r²SCAN with semicore states run on a-InGaZnO (In:Ga:Zn = 2:1:2), O atom (bonded to 3 In and 1 Zn at 2.01 to 2.20 Å), defect-free, melt-quenched sample 3 (remark: such values missed their lab check; a learned potential made the glass; the sign means little, as η is near 1) finished: C_Q (e²qQ/h) of ¹⁷O = -1.43 MHz
HISS run on an O vacancy with added 2 F near the interface of amorphous HfO2 on amorphous InGaZnO4, 6.3 Å into the amorphous InGaZnO4 from interface 1 (remark: one site in one model; a nearby site is lower; a lower state of another sort isn't counted; a lower structure may be missing; not checked against measurements) finished: energy released on binding 2 free F atoms, for EF = E_VBM of amorphous InGaZnO4 = 3.11 eV, binding energy of 2 F relative to free atoms (positive = bound), with the Fermi level at midgap of amorphous InGaZnO4 = 6.67 eV